An O atom (bonded to 1 In and 2 Ga; 3.12 Å from the defect) at an O vacancy (charge +2; the missing O was bonded to 2 In and 1 Ga; nearest metals In at 2.4 Å, Ga at 2.5 Å, In at 2.6 Å, Ga at 3.2 Å and In at 3.4 Å) in amorphous InGaZnO4 of low density (5.24 g/cm³) was studied in HSE06 on r2SCAN geometries (remark: such values missed their lab check; a learned potential made the glass), where its electric quadrupole coupling constant C_Q of the O-17 nucleus equals 5.64 MHz.